According to PBEsol ΔSCF on r2SCAN+rVV10 geometries, a Hf atom (in C12H15Hf; bonded to H and 10 C, and to O of the surface) of the adsorbed product of the step O-Hf(MeCp)2(OMe)* → O-HfH(MeCp)2* + H2C=O (earlier: Hf(MeCp)2Me(OMe) binds at O-H and loses Me as CH4) on α-cristobalite SiO₂(101) surface with 4.9 single silanol groups per nm² (adsorbate coverage of 0.61 per nm²) (remark: its lab check passed, but had no case like this; its calibration, in a metal, may not carry over; the product may have lower forms; less sure for a transition metal in a compound) has a core-level Hf 4f7/2 binding energy (from the vacuum level of the adsorbate-free surface, calibrated to one measured line) of 21.28 eV.

At the r2SCAN meta-GGA level, an O atom (bonded to 3 Zn; 2.95 Å from the defect) at interstitial H (charge -1; as a hydroxyl; nearest metals Zn at 2.4 Å, Ga at 2.4 Å, Zn at 2.4 Å, Zn at 2.7 Å and Zn at 2.7 Å) in amorphous oxide of Ga and Zn in the atomic ratio 1:2 (remark: not checked against measurements; a learned potential made the glass; metals trap two of the electrons, and in HSE06 such forms are almost never as stable as charge +1; without the cell's charged background, about 0.2 eV higher per unit of positive charge; with the core hole its sign may differ) shows an initial-state O 1s binding-energy shift (relative to its element's mean in the defect-free film) of -0.73 eV and an initial-state O 1s binding-energy shift (relative to the same atom without the defect) of -0.20 eV.

According to r2SCAN+rVV10, the reaction [C2H3O2]* + Hf(NEtMe)4 → NEtMe* + [C2H3O2]Hf(NEtMe)3* (Hf(NEtMe)4 = tetrakis(ethylmethylamido)hafnium) at a full inhibitor layer of acetic acid (bound by AcOH → C2H3O2* + ½ H2; 7.6 per nm²), less one molecule per cell, on clean (0001) facet of Ru (A = 1.57 nm² per cell) (remark: not checked against measurements; from a constrained structure, not a true saddle) has a transition-state energy (relative to the separated reactants) of 2.08 eV and an activation barrier (from the adsorbed state) of 2.83 eV.

At the r2SCAN meta-GGA level, off-center F on the Mo site in cubic Mo₃Si (Pm-3n) (remark: not checked against measurements) shows a formation energy relative to that of F's most stable site (extreme Mo-rich limit, where a native defect costs no energy) of 0.87 eV, a formation energy relative to that of F's most stable site (extreme Si-rich limit, where a native defect costs no energy) of 0.00 eV and a formation energy relative to that of F's most stable site (chemical potentials midway between their two extremes) of 0.00 eV.

At the HSE06 on r2SCAN+rVV10 geometries level, Hf₀.₅Zr₀.₅O₂ (polar orthorhombic Pca2₁) doped with Be on 9.38% of the cation sublattice and charge-balanced by vacancies on 4.69% of O sites (zero stress, one Zr₁₅Hf₁₄Be₃O₆₁ SQS supercell, coherent switching path through the t-phase) (remark: not checked against measurements; the tetragonal structure is distorted; the reversed state isn't stable) shows a barrier to reach the tetragonal phase of 53.6 meV per formula unit.

According to PBEsol + a wind-force scattering model, the vacancy-mediated Al self-diffusion jump in orthorhombic ZrAl (Cmcm) (migration path of 2.64 Å, initial-to-final site vector (0, -0.14, 0.5) in crystal coordinates) (remark: the same calculation in r2SCAN missed its lab check; not relaxed in its magnetic state; its sign is often wrong in transition metals) has an electron-wind coefficient K, the wind's effective charge times the resistivity (negative if pushed along the electron flow) (current along the jump) of -117 μΩ cm.

At the LC-ωPBE-D3(BJ)/SMD//B3LYP-D4 level, the aqueous cleavage of the Si-O bond of SiF-O at a corner of the cage Si4O6, whose other corners bear H (a cluster model of SiO2) by H3PO4 (associative alternative to the lowest reaction path identified, at 1 M etchant with 3 more explicit waters) (remark: this method missed its lab check) shows a Gibbs energy barrier at 25 °C (largest rise from the reactants or any minimum reached first) of 36.7 kJ/mol.

At the r2SCAN meta-GGA level, a Zn atom (bonded to 4 O; 2.47 Å from the defect) at interstitial H (charge +1; as a hydroxyl; nearest metals Zn at 2.5 Å, In at 2.6 Å, Zn at 2.6 Å, In at 2.8 Å and In at 3.0 Å) in amorphous InGaZnO₄ with a low mass density of 4.75 g cm⁻³ (remark: such values missed their lab check; a learned potential made the glass) shows a quadrupole coupling C_Q of ⁶⁷Zn of -23.5 MHz and a field-gradient asymmetry η of 0.51.

According to RPBE//rev-vdW-DF2, the surface reaction Si₃H₈(ad) → SiH₃SiH₂SiH₂(ad) + H(ad) on the Si termination of C54-TiSi₂(111) in the presence of 10.3 preadsorbed Cl atoms per nm² (in-plane cell area 1.36 nm²) (remark: the surface itself rearranges; the layer rearranges into a lower form than its reference; an adsorbed state may be short-lived; it may split as it lands; the layer has a lower arrangement that the search missed; counts from the reactant's rearranged layer; the top may be too high, as its layer is in a higher form than the reactant's; may include a further rebuilding of the surface; the reactant is unbound in this method, so this means little) has an activation barrier from the adsorbed reactant of 2.95 eV.

According to B2GP-PLYP-D3(BJ)//ωB97X-D3(BJ), gaseous W(CO)(NO) (name: carbonyl(nitrosyl)tungsten) (remark: not checked against measurements; spin-contaminated; a ground state's spin is unsure) has an adiabatic ionization energy of 7.48 eV.

According to RPBE//rev-vdW-DF2, the reaction CH3CHCH2* → CH3CCH2* + H* on Mo/N-terminated β-Mo2N(001) (remark: not checked against measurements) has a reaction energy (each species adsorbed separately) of -0.05 eV.

According to LAK on r2SCAN geometries, an In atom (neighbours O at 2.09, 2.13, 2.17, 2.18, 2.21 and 2.55 Å; nearest metal In at 3.13 Å; 5.32 Å from the defect) at an O vacancy (charge +1; the missing O was bonded to 4 In; nearest metals In at 2.1 Å, In at 2.2 Å, In at 2.5 Å, In at 2.6 Å and In at 3.6 Å) in In-Ga-Zn oxide (amorphous, 3:1:1 metal atomic ratio) (remark: not checked against measurements; a learned potential made the glass; the structure isn't a minimum in HSE06; the isotropic part lacks core polarization; this form is never the stable one in HSE06) has an isotropic ¹¹⁵In hyperfine coupling of 46.4 MHz, a principal ¹¹⁵In hyperfine value (smallest in size) of 44.8 MHz, a principal ¹¹⁵In hyperfine value (middle in size) of 45.0 MHz and a principal ¹¹⁵In hyperfine value (largest in size) of 49.4 MHz.